{"formula": "CC(O)O on Mo(321)", "xc": "rev-vdW-DF2", "q_Bader(ads) [e]": -1.96, "adsorption-induced work function change at a coverage of one adsorbate per 1.11 nm² [eV]": 0.27, "highest-frequency harmonic mode of the adsorbate [cm^-1]": 1267}
{"formula": "CH₃CH(CH₃)O on W(110)", "xc": "rev-vdW-DF2", "q_Bader(ads) [e]": -0.64, "adsorption-induced work function change at a coverage of one adsorbate per 1.14 nm² [eV]": -0.76, "highest-frequency harmonic mode of the adsorbate [cm^-1]": 3016}